Calculated properties

Calculations on a Hf atom (bonded to 4 Cl, and to 2 Ge of the surface) of intact adsorbed HfCl4 on pristine Si0.5Ge0.5(100) with buckled dimers in a p(2×2) arrangement (adsorption density 0.82 nm⁻²) with r2SCAN+rVV10 (remark: one random arrangement of the alloy) yield a smallest bonded Hf–Cl distance of 2.32 Å, a largest bonded Hf–Cl distance of 2.53 Å, a distance from Hf to the nearest surface Ge atom of 2.97 Å, a longest Hf–Ge(surf) bond length of 2.98 Å and a z coordinate relative to the highest non-hydrogen atom of the slab without adsorbate of 1.9 Å.